Our DFT code (r2SCAN) gives GaAs:Be ([Be] = 10^17.8 cm⁻³, growth temperature 850 °C, anion share 1) (remark: in holes, at the solubility limit) a log10 of the doping limit per cm³ of 20.10. VASP (PBEsol with hybrid band edges) predicts that WS2–WSe2 mixed crystal with 50% WSe2 and Nb impurities at a density of 10^19.6 cm⁻³ (growth conditions: 475 °C, anion share 0.7) (remark: in holes, at the solubility limit) has a log10 of the doping limit per cm³ of 19.40. HSE (33% exact exchange) defect energies in mass action gives GaSb doped to 10^19.56 cm⁻³ with zinc, grown at 550 °C in 10^−1 bar of hydrogen with the anion chemical potential a fraction 0.75 of the way from the anion-poor to the anion-rich limit, and subsequently annealed at 400 °C (remark: in holes, at the solubility limit) a log10 of the doping limit per cm³ of 20.42. VASP (PBEsol with hybrid band edges) predicts that GaSb–AlSb alloy (40% AlSb) doped with Be to 10^17.3 cm⁻³, grown at 400 °C, anion share 0.65 and a hydrogen partial pressure of 10^−3 bar, with a post-growth anneal at 350 °C (remark: in holes, at the solubility limit) has a log10 of the doping limit per cm³ of 18.73.